Calculated properties

With HSE06 on r2SCAN+rVV10 geometries, we obtain for h-BN-like ZnO with 25% Cd substitution on the cation sublattice, layers constrained to be planar (clamped to the wurtzite phase's (0001) plane at +2% biaxial strain, one quasi-random Zn36Cd12O48 cell) (remark: not checked against measurements) a film energy relative to the wurtzite-type film of 174.4 meV per formula unit.
Calculations on layered hexagonal (held flat) GaN with Mg on 16.7% of the cation sites and Hf on 16.7% of the cation sites (clamped to the wurtzite phase's (0001) plane at -2% biaxial strain, one quasi-random Ga32Mg8Hf8N48 cell) with DFT (PBEsol) (remark: not checked against measurements) yield a film energy relative to the wurtzite-type film of 438.7 meV per formula unit.
Calculations on h-BN-like AlN with 8.33% Y substitution on the cation sublattice, layers constrained to be planar (clamped to the wurtzite phase's (0001) plane at +3% biaxial strain, one quasi-random Al44Y4N48 cell) with DFT (PBEsol) (remark: not checked against measurements) yield a film energy relative to the wurtzite-type film of 172.4 meV per formula unit.
With DFT (LDA), we obtain for (Mg, Hf) co-doped layered hexagonal AlN with 16.7% Mg and 16.7% Hf on the cation sites, layers held flat (clamped to the wurtzite phase's (0001) plane at 0% biaxial strain, one quasi-random Al32Mg8Hf8N48 cell) (remark: not checked against measurements) a film energy relative to the wurtzite-type film of 220.5 meV per formula unit.
Calculations on (Zn, Si) co-doped layered hexagonal AlN with 16.7% Zn and 16.7% Si on the cation sites, layers held flat (clamped to the wurtzite phase's (0001) plane at +2% biaxial strain, one quasi-random Al32Zn8Si8N48 cell) with DFT (r2SCAN) (remark: not checked against measurements) yield a film energy relative to the wurtzite-type film of 388.4 meV per formula unit.
Calculations on h-BN-like GaN with 33.3% Lu substitution on the cation sublattice, layers constrained to be planar (clamped to the wurtzite phase's (0001) plane at -2% biaxial strain, one quasi-random Ga32Lu16N48 cell) with r2SCAN+rVV10 (remark: not checked against measurements) yield a film energy relative to the wurtzite-type film of 445.9 meV per formula unit.
Calculations on layered hexagonal (held flat) Al0.75Sc0.25N with Zr on 6.25% of the cation sites and compensating vacancies on 2.08% of the cation sites (clamped to the wurtzite phase's (0001) plane at +1% biaxial strain, one quasi-random Al32Sc12Zr3N48 cell) with DFT (r2SCAN) (remark: not checked against measurements) yield a film energy relative to the wurtzite-type film of 157.9 meV per formula unit.
Calculations on (Mg, Hf) co-doped layered hexagonal AlN with 8.33% Mg and 8.33% Hf on the cation sites, layers held flat (clamped to the wurtzite phase's (0001) plane at -3% biaxial strain, one quasi-random Al40Mg4Hf4N48 cell) with DFT (PBEsol) (remark: not checked against measurements) yield a film energy relative to the wurtzite-type film of 525.1 meV per formula unit.